First-principles data

compound, symmetry, system, theory, remark, result
PtPd₄InGe, P4/mmm, "neutral In on the Pd site (In_Pd), 28-atom simulation cell", r²SCAN, -, density of states within about 0.4 eV of the Fermi energy 0.209 states/eV per atom
SiSn (101̄0), P3̄m1, H-terminated 3.7 Å slab, HSE06, -, calculated Eg 2.27 eV
AlSiP3, Pnma, "(001) surface, 6.1 Å film", HSE06, -, surface energy σ 0.43 J m-2
WC-type TaN, -, "substitutional Pd impurity at the Ta site (Pd_Ta), substitution level 1/18", HISS, -, density of states within about 0.4 eV of the Fermi energy 0.086 states/eV per atom
Y₂GaTe, Cmcm, -, HSE06, doubtful: it includes the strain energy of another functional's geometry, formation energy -1.21 eV/atom
PuRu, Pm-3m, "(110) surface, 11.7 Å film", LDA, doubtful, E_vac − EF 3.38 eV
Sc2TiO5, Cmcm, "(001) surface, 10.0 Å film", r²SCAN, -, ionization energy 7.67 eV
ReSeTe, -, ultrathin sheet, HSE06, -, calculated largest energy gap near the Fermi level 1.707 eV; calculated E_gap (HOMO-LUMO) 1.707 eV
MgLaRu₂Ge₂, P4mm, "substitutional Cu impurity at the Ru site (Cu_Ru), substitution level 1/8", r²SCAN, -, density of states within about 0.4 eV of the Fermi energy 0.490 states/eV per atom
MnFe₂Co₃ (010), Cmmm, 6.0 Å thick layer, PBEsol, -, net magnetization 2.11 μ_B/atom
BaSr₂Te₃, C2/c, -, HSE12s, -, hole effective mass (harmonic mean over directions) 0.378 m0; Hill shear modulus 20.27 GPa; modulus of elasticity (Hill average) 50.48 GPa; ω_max(Γ) of the simulation cell 137.2 1/cm; ν_VRH 0.246; isotropic aggregate VP 3.516 km/s
Mg₁₄InGa, P4/mmm, "neutral Mg-site vacancy (V_Mg) (site 3 of 5), 64-atom cell, chemical potentials of the pure elements", SG4, doubtful: it includes the strain energy of another functional's geometry, formation energy E_f 0.66 eV
Pt₂NiSi₄ (112̄0), R3̄m, 3.8 Å thick layer, r²SCAN, -, calculated Eg 0.00 eV
PdNi₂Ge₂, P1, "substitutional Au impurity at the Pd site (Au_Pd) (12-fold site), substitution level 1/6", r²SCAN+SOC, doubtful: it includes the strain energy of another functional's geometry, energy of substitution 1.05 eV
Hf₂TaS₄Se₂, P3m1, "neutral S-site vacancy (V_S) (site 2 of 4), 36-atom simulation cell", r²SCAN+rVV10, "doubtful: the average over energy may be far from the value at the Fermi level itself, and can even change the other way", density of states within about 0.4 eV of the Fermi energy 0.213 states/eV per atom
O1-NiO₂, -, "substitutional Br impurity at the O site (Br_O), 16.7% Br substitution", rev-vdW-DF2, -, M_tot per cell 1 Bohr magnetons; largest local spin magnetic moment μ_spin 0.226 Bohr magnetons